Computed values

DFT-PBE predicts that LaY₃Se₄ [Pm-3m] has a formation energy of -1.81 eV atom⁻¹.